Simulation summary

When the (100) surface of Zn2Ge2AsP3 in C2 (ending in half a plane of AsP over ZnGe, from the bulk band edges) is calculated with r2SCAN, the electron affinity χ is 4.04 eV.
When the monoclinic strontium hypophosphite (001) surface in #15 (HO termination above O, from the bulk band edges) is calculated with HSE06, the electron affinity χ is 1.02 eV.